Computed values

crystal	space group	case	method	work function [eV]
HfTi2N3(110) surface	I4/mmm, no. 139	8.7 Å slab	AM05	2.29